Cu (Fm-3m), B_i–S_Cu defect pair, 108-site supercell / PBEsol on rescaled r2SCAN geometries (remark: not checked against measurements; the lone B has another site of nearly the same energy; only an order of magnitude, with no vibrational entropy) / log10 of the equilibrium pairing constant (the pairs' concentration over the product of the lone atoms', all per host atom, in dilute solution at 100 °C): 7.8 / log10 of the equilibrium pairing constant (the pairs' concentration over the product of the lone atoms', all per host atom, in dilute solution at 400 °C): 4.7
Al (Fm-3m), Cu_Al-B_i pair, 108-site supercell / r2SCAN (remark: not checked against measurements; may not be converged with the k-mesh; only an order of magnitude, with no vibrational entropy) / log10 of the equilibrium pairing constant (the pairs' concentration over the product of the lone atoms', all per host atom, in dilute solution at 100 °C): 2.0 / log10 of the equilibrium pairing constant (the pairs' concentration over the product of the lone atoms', all per host atom, in dilute solution at 400 °C): 1.8